Computed values

moly disilicide (space group I4/mmm), Sb diffusion by exchange with a vacancy, on Si's site, paired with a vacancy of Si; r²SCAN (remark: not checked against measurements; activation energies built on it missed their lab check); migration barrier (within the (001) plane) 0.99 eV; upper bound on the migration barrier (in all three dimensions) 1.96 eV; top of the highest hop in which the guest moves (above the lowest guest-vacancy pair) 0.87 eV
Ca-doped wurtzite Zn$_{0.67}$Mg$_{0.33}$O with Ca on 4.17% of cation sites, stress-free, one quasi-random Zn30Mg16Ca2O48 cell; HSE06 on r2SCAN+rVV10 geometries (remark: this method missed its lab check); calculated band gap (counting any defect levels) 3.43 eV
YAl$_{3}$N$_{4}$ (space group Cm), Y-site Bi ($\mathrm{Bi_{Y}}$), an ordered alloy; HSE06 (remark: a charge may not be stable); lowest stable charge -1 e
[HfF$_{3}$(H$_{2}$O)$_{5}$]⁺ + F⁻ ⇌ [HfF$_{4}$(H$_{2}$O)$_{4}$] + H$_{2}$O in water; ωB97M-V/SMD//B3LYP-D4 with no outer waters (remark: this method missed its lab check; the method's mean absolute error on like measurements is 9.3 log units; a structure keeps a stray imaginary mode); log10 of the binding constant at 25 °C 19.4; standard Gibbs energy of reaction at 25 °C -110.9 kJ/mol